First-principles data

Calculations on a surface Mo atom (bonded to 10 Mo, and to 5 C of the adsorbate; 0.3 Å above the adsorbate-free surface's top heavy atom) beside the adsorbed product of the step C5H5* → C5H4* + H* (earlier: Cp is adsorbed alone) on Mo(110) (clean surface) (coverage 0.89 per nm²) with PBEsol ΔSCF on r2SCAN+rVV10 geometries (remark: its lab check passed, but had no case like this; the product may have lower forms) yield a core-level Mo 3d5/2 binding energy (from the Fermi level, calibrated to one measured line) of 228.10 eV and a core-level Mo 3d5/2 binding-energy shift (relative to the substrate's own line) of 0.20 eV.